First-principles data

We ran r2SCAN+rVV10 on one adsorbed Ir atom at a B-type step (triangular microfacet) of Ir(111) with an alternating Ir–In step edge (remark: this method missed its lab check on barriers; the adatom is metastable, as it's lower once it enters or rearranges the surface; it may sink or react before it hops; the added element's arrangement is assumed) and found that its Ehrlich-Schwoebel barrier by exchange (descent saddle less terrace saddle) is -0.083 eV.